| compound | symmetry | system | method | result |
|---|---|---|---|---|
| ScZrRu3Ni3 | P-4m2, No. 115 | +0.8% strain applied along the [110] axis | PET-OMat-S (machine-learned potential) | mean atomic volume 14.2 Å³ per atom |
| MnFe2CoNi8 | Pmm2, No. 25 | +2.4% strain applied along the [010] axis | LDA | magnetization M 1.29 μB per atom |